We ran r²SCAN ΔSCF on r²SCAN+rVV10 geometries on a surface O atom (bonded to Si, and to Mo of the adsorbate; accepting 2 H bonds from O; 0.4 Å below the adsorbate-free surface's top heavy atom) beside reacted Mo(NMe2)4 (turned into C8H25MoN4 (with H from the slab, on O)) on amorphous SiO2 with 4.1 OH per nm² (coverage 0.69 per nm²) (remark: its lab check passed, but had no case like this; one small patch, and a learned potential made the glass; the surface is metastable, as it has a lower form; other products may be lower) and found that its core-level O 1s binding energy (from the vacuum level of the adsorbate-free surface, calibrated to one measured line) is 536.00 eV, its core-level O 1s binding-energy shift (relative to the substrate's own line) is -2.21 eV, its initial-state part of the O 1s shift (relative to the substrate's own line) is -1.46 eV and its final-state (screening) part of the O 1s shift (relative to the substrate's own line) is -0.75 eV.